## 4H-SiC (P63mc), S on C's site next to interstitial O, 4H polytype, charge 0, Cs symmetry, local vibrational mode: the highest of 2
r2SCAN results
remark: the structure may be metastable in r2SCAN; may lie within the host's longitudinal optical band
fraction of the mode's kinetic energy on a nearby C atom (larger contribution of 2 such atoms): 0.29
fractional contribution of the defect's oxygen atom to the kinetic energy of the mode: 0.28
fractional contribution of a nearby carbon atom to the kinetic energy of the mode (lesser of 2 such contributions): 0.27
inclination to the c axis of the motion of the oxygen atom in the defect: 90 degrees

## gas-phase dissociative electron attachment e⁻ + SiMe2(SMe) → SiMe(SMe) + CH3⁻
PBE0-D3(BJ)//ωB97X-D3(BJ) results
remark: not checked against measurements
thermodynamic energy threshold E_thr at 0 K: 2.34 eV

## InAl7N8 (Cm), interstitial Co, an ordered alloy
DD-RSH-CAM results
nearest-neighbour Co–N distance, charge state +2: 1.99 angstrom
nearest-neighbour Co–N distance, charge state +1: 2.11 angstrom

## clean TiN(100) surface, reaction Ru(EtCp)2 → C14H17Ru* + H* (by C-H scission, on the surface's metal atoms; Ru(EtCp)2 = bis(ethylcyclopentadienyl)ruthenium) at a full inhibitor layer of acetic acid (bound by AcOH → C2H3O2* + ½ H2; 5.6 per nm²), surface cell area 1.78 nm²
r²SCAN+rVV10 results
remark: not checked against measurements; from a constrained structure, not a true saddle
transition-state energy relative to the separated reactants: 2.70 eV
barrier height measured from the adsorbed state: 3.32 eV
ΔETS, inhibited minus uninhibited surface, each at its best site: 2.38 eV